First-principles data

Task: estimate the r²SCAN result for tetragonal CePS₄ (space group I4₁/acd).
Answer: n-type DOS effective mass 28 m₀, 300 K effective density of conduction-band states NC 3.6e+21 cm^-3, ΔE to next CB (same spin) 0.00 eV, density of states effective mass of holes 23 m₀, effective density of states at the valence band edge at room temperature 2.7e+21 cm^-3 and E(VB) − E(VB−1) in the spin channel of the valence-band maximum 0.00 eV

Q: What does r²SCAN give for trigonal CdTlKF₆ (space group P312)?
A: The n-type DOS effective mass is 0.78 m₀, the 300 K effective density of conduction-band states NC is 1.7e+19 cm^-3, the energy separation to the next conduction band is 3.93 eV, the mh is 10 m₀, the density of states effective mass of holes is 13 m₀ and the effective density of states at the valence band edge at room temperature is 1.1e+21 cm^-3.

Task: estimate the r²SCAN result for hexagonal Ba₂Na₃B₆O₁₂F (space group P6₃/m).
Answer: n-type DOS effective mass 0.55 m₀, 300 K effective density of conduction-band states NC 1e+19 cm^-3, energy separation to the next conduction band 1.06 eV, mh 2.7 m₀, density of states effective mass of holes 5.8 m₀ and effective density of states at the valence band edge at room temperature 3.5e+20 cm^-3

Q: What does r2SCAN+rVV10 give for triclinic C₂₄H₁₈Cl₄Mn₂N₁₂ (space group P1̄)?
A: The n-type DOS effective mass is 14 m₀, the 300 K effective density of conduction-band states NC is 1.3e+21 cm^-3, the ΔE to next CB (same spin) is 0.00 eV, the mh is 31 m₀, the density of states effective mass of holes is 11 m₀ and the effective density of states at the valence band edge at room temperature is 9.8e+20 cm^-3.

Task: estimate the r2SCAN+rVV10 result for triclinic C₁₈H₂₄N₂O₄ (space group P1̄).
Answer: n-type DOS effective mass 4.2 m₀, 300 K effective density of conduction-band states NC 2.2e+20 cm^-3, energy separation to the next conduction band 0.19 eV, mh 15 m₀, density of states effective mass of holes 13 m₀ and effective density of states at the valence band edge at room temperature 1.2e+21 cm^-3

Task: estimate the r2SCAN+U result for tetragonal CeLaLi₂F₈ (space group I4̄).
Answer: n-type DOS effective mass 50 m₀, 300 K effective density of conduction-band states NC 8.8e+21 cm^-3, ΔE to next CB (same spin) 0.01 eV, separation between Ec↑ and Ec↓ 0.86 eV, density of states effective mass of holes 36 m₀ and effective density of states at the valence band edge at room temperature 5.4e+21 cm^-3

Task: estimate the r²SCAN result for triclinic SnAgF₆ (space group P1̄).
Answer: n-type DOS effective mass 17 m₀, 300 K effective density of conduction-band states NC 1.8e+21 cm^-3, ΔE to next CB (same spin) 3.10 eV, mh 8.3 m₀, density of states effective mass of holes 8.9 m₀ and effective density of states at the valence band edge at room temperature 6.7e+20 cm^-3

Q: What does r²SCAN give for monoclinic WV₂O₈ (space group Cm)?
A: The n-type DOS effective mass is 2.4 m₀, the 300 K effective density of conduction-band states NC is 9.2e+19 cm^-3, the energy separation to the next conduction band is 0.89 eV, the mh is 2.5 m₀, the density of states effective mass of holes is 4.0 m₀ and the effective density of states at the valence band edge at room temperature is 2e+20 cm^-3.

Task: estimate the r²SCAN result for monoclinic BiSr₂SbO₆ (space group P2₁/c).
Answer: n-type DOS effective mass 0.48 m₀, 300 K effective density of conduction-band states NC 8.2e+18 cm^-3, energy separation to the next conduction band 0.09 eV, mh 1.2 m₀, density of states effective mass of holes 2.6 m₀ and effective density of states at the valence band edge at room temperature 1e+20 cm^-3

Q: What does r2SCAN+U give for cubic Mo₃Sr₄LiO₁₂ (space group Im3̄m)?
A: The n-type DOS effective mass is 1.5 m₀, the 300 K effective density of conduction-band states NC is 4.6e+19 cm^-3, the ΔE to next CB (same spin) is 0.00 eV, the separation between Ec↑ and Ec↓ is 0.22 eV, the mh is 4.3 m₀ and the density of states effective mass of holes is 6.5 m₀.

In the lab, Ag2S (α, monoclinic, P21/c) shows a hole mass of 7.8 m_e (density-of-states).
Task: estimate the r²SCAN result for orthorhombic Ag₂S (silver sulfide) (space group Ama2).
Answer: n-type DOS effective mass 0.89 m₀, 300 K effective density of conduction-band states NC 2.1e+19 cm^-3, energy separation to the next conduction band 0.60 eV, mh 0.65 m₀, density of states effective mass of holes 1.5 m₀ and effective density of states at the valence band edge at room temperature 4.8e+19 cm^-3

Q: What does r2SCAN+rVV10 give for PuH2Cl8 (space group P-1)?
A: The n-type DOS effective mass is 8.0 m₀, the 300 K effective density of conduction-band states NC is 5.6e+20 cm^-3, the ΔE to next CB (same spin) is 0.00 eV, the separation between Ec↑ and Ec↓ is 0.95 eV, the mh is 4.8 m₀ and the density of states effective mass of holes is 3.1 m₀.

Q: What does r2SCAN+rVV10 give for monoclinic Ag₂BaSiTe₃S (space group Cm)?
A: The n-type DOS effective mass is 0.48 m₀, the 300 K effective density of conduction-band states NC is 8.2e+18 cm^-3, the energy separation to the next conduction band is 1.42 eV, the mh is 0.43 m₀, the density of states effective mass of holes is 0.42 m₀ and the effective density of states at the valence band edge at room temperature is 6.9e+18 cm^-3.

Q: What does r2SCAN+rVV10 give for triclinic C₂₁H₁₄BrFO₂S (space group P1̄)?
A: The n-type DOS effective mass is 12 m₀, the 300 K effective density of conduction-band states NC is 1e+21 cm^-3, the energy separation to the next conduction band is 0.08 eV, the mh is 4.4 m₀, the density of states effective mass of holes is 4.7 m₀ and the effective density of states at the valence band edge at room temperature is 2.5e+20 cm^-3.

Q: What does r2SCAN+rVV10 give for monoclinic Hg₃K₂Ge₂S₈ (space group C2)?
A: The n-type DOS effective mass is 0.42 m₀, the 300 K effective density of conduction-band states NC is 6.9e+18 cm^-3, the energy separation to the next conduction band is 0.71 eV, the mh is 0.87 m₀, the density of states effective mass of holes is 0.86 m₀ and the effective density of states at the valence band edge at room temperature is 2e+19 cm^-3.

Q: What does r²SCAN give for cubic ordered ZnSe₀.₇₅S₀.₂₅ (space group P4̄3m)?
A: The n-type DOS effective mass is 0.15 m₀, the 300 K effective density of conduction-band states NC is 1.4e+18 cm^-3, the energy separation to the next conduction band is 1.20 eV, the mh is 0.69 m₀, the density of states effective mass of holes is 2.0 m₀ and the effective density of states at the valence band edge at room temperature is 7.3e+19 cm^-3.

Task: estimate the r2SCAN+rVV10 result for RbNdSeS (space group R3m).
Answer: n-type DOS effective mass 1.4 m₀, 300 K effective density of conduction-band states NC 4e+19 cm^-3, energy separation to the next conduction band 2.35 eV, mh 0.85 m₀, density of states effective mass of holes 1.7 m₀ and effective density of states at the valence band edge at room temperature 5.4e+19 cm^-3

Task: estimate the r2SCAN+U+rVV10 result for monoclinic CrTl₃K₃Br₈ (space group C2/m).
Answer: n-type DOS effective mass 3.4 m₀, 300 K effective density of conduction-band states NC 1.6e+20 cm^-3, ΔE to next CB (same spin) 1.40 eV, separation between Ec↑ and Ec↓ 1.43 eV, mh 12 m₀ and density of states effective mass of holes 4.6 m₀

Q: What does r2SCAN+rVV10 give for C32H22Cl2N2O4Pd (space group P-1)?
A: The n-type DOS effective mass is 5.6 m₀, the 300 K effective density of conduction-band states NC is 3.3e+20 cm^-3, the energy separation to the next conduction band is 0.10 eV, the mh is 13 m₀, the density of states effective mass of holes is 10 m₀ and the effective density of states at the valence band edge at room temperature is 8.4e+20 cm^-3.

Q: What does r²SCAN give for trigonal Ti₅Na₄O₁₂?
A: The n-type DOS effective mass is 7.9 m₀, the 300 K effective density of conduction-band states NC is 5.6e+20 cm^-3, the energy separation to the next conduction band is 0.00 eV, the mh is 3.2 m₀, the density of states effective mass of holes is 12 m₀ and the effective density of states at the valence band edge at room temperature is 1e+21 cm^-3.

Task: estimate the r²SCAN result for triclinic PrB₂O₄Cl (space group P1̄).
Answer: n-type DOS effective mass 4.4 m₀, 300 K effective density of conduction-band states NC 2.3e+20 cm^-3, energy separation to the next conduction band 0.11 eV, mh 2.5 m₀, density of states effective mass of holes 6.1 m₀ and effective density of states at the valence band edge at room temperature 3.8e+20 cm^-3

Task: estimate the r2SCAN+rVV10 result for GaAl3Sb4 (space group P-43m).
Answer: n-type DOS effective mass 0.13 m₀, 300 K effective density of conduction-band states NC 1.2e+18 cm^-3, energy separation to the next conduction band 0.87 eV, mh 0.35 m₀, density of states effective mass of holes 1.3 m₀ and effective density of states at the valence band edge at room temperature 3.6e+19 cm^-3

Q: What does r2SCAN+rVV10 give for tetragonal ordered Mg₀.₂₅Cd₀.₅Zn₀.₂₅Se (space group I4̄)?
A: The n-type DOS effective mass is 0.14 m₀, the 300 K effective density of conduction-band states NC is 1.4e+18 cm^-3, the energy separation to the next conduction band is 1.64 eV, the mh is 0.86 m₀, the density of states effective mass of holes is 1.9 m₀ and the effective density of states at the valence band edge at room temperature is 6.5e+19 cm^-3.

Task: estimate the r2SCAN+U result for FeAl2F9 (space group P-3m1).
Answer: n-type DOS effective mass 22 m₀, 300 K effective density of conduction-band states NC 2.6e+21 cm^-3, ΔE to next CB (same spin) 0.00 eV, mh 3.6 m₀, density of states effective mass of holes 7.2 m₀ and effective density of states at the valence band edge at room temperature 4.8e+20 cm^-3